Simulation summary

Formula, System, Theory, Remark, Product-state length of the new Si-Cl bond [Å]
Si0.5Ge0.5(100)-(2×1) with one Cl per dimer atom, "etch step Cl(g) → Cl (on its neighbour Si), with none of the surface's bonds parted (the first reaction of Cl• near the Si-Si back bond of (*GeCl)(*Si)2SiCl), near the site: one Si atom starts bonded to Si at 2.35, Ge at 2.38, Ge at 2.40, Ge at 2.40 Å, 1.22 nm² cell", r2SCAN+rVV10, its electronic state is in doubt; one random arrangement of the alloy, 2.15